Computed values

Sc₂TiZnC (P4/mmm) / DFT (LDA) / calculated energy gap: 0.00 eV
Hf2Mo (I4/mmm) / DFT-HSE06 / cell volume per atom: 20.2 Å³ per atom
MgHg₂Te₃ (Cmc2₁) / DFT (LDA) / directionally averaged hole effective mass (harmonic mean): 0.094 m_0
wurtzite ZnS (P63mc), +4.5% shear strain between [1-100] and [0001] / DFT-r2SCAN / lowest zone-center optical phonon frequency (negative if imaginary): 71.86 cm-1
Ca₃SeC₃ (P6̄m2), uniaxial [0001] strain of -2.25%, laterally clamped / B3LYP / calculated energy gap: 2.46 eV
CsPS₂ (R3̄m) / vdW-DF-C09 / formation energy: -0.67 eV atom⁻¹
Cd4SSe2Te (P4mm) / DFT-r2SCAN (remark: without LO-TO splitting) / highest Γ-point phonon frequency: 243 cm-1
AuIrS2 (R-3m), +1% uniaxial strain along [0001] / r2SCAN-L / cell volume per atom: 19.6 Å³ per atom
In2Ge2Ga2TeSe5 (Amm2) / DFT (LDA) (remark: doubtful: it includes the strain energy of another functional's geometry) / mixing energy relative to InGeGaTe₃ and InGeGaSe₃ in the I4mm structure: -2.305 meV/atom
LuGeBi (Cmcm), with the lattice vectors of YGeBi / HSEsol / density of states within about 0.2 eV of the Fermi energy: 0.326 states/eV per atom
SrMgPtGe₂ (I4̄m2), (001)-plane biaxial strain: +1.5% / DFT (LDA) / density of states within about 0.2 eV of the Fermi energy: 0.367 states/eV per atom
K₂SeSO₅ (P1) / MACE-MPA-0 (machine-learned potential) / lowest zone-center optical phonon frequency (negative if imaginary): 48.69 cm-1